Within GFN1-xTB (tight binding), Si7C (Pmm2, No. 25) is found to have a calculated band gap of 0.00 eV. BiGaO3 (Pcca) (-1.2% uniaxial strain along [001]) was studied in DD-r2SCANH, where its calculated band gap equals 3.79 eV. Fr2NaGaCl5F (I4mm, No. 107) (+5.4% shear deformation between [110] and [001]) was studied in WC, where its calculated band gap equals 2.94 eV. Li3InMn4Sn4 (I4mm, No. 107) was studied in HSE06, where its calculated band gap equals 0.00 eV. Within r2SCAN, Cd4Hg2S3TeSe2 (Cm) (-2.4% biaxial strain in the (001) plane) (remark: doubtful: the gap is so narrow that the bands may be crossed or inverted) is found to have a calculated band gap of 0.13 eV. LaZnGe (P-6m2) was studied in PBEsol, where its calculated band gap equals 0.00 eV. NbMoS3Se (P3m1, No. 156) was studied in rVV10+SOC, where its calculated band gap equals 0.00 eV. Zr2AsP (R3m, No. 160) was studied in HSE12s, where its calculated band gap equals 0.00 eV.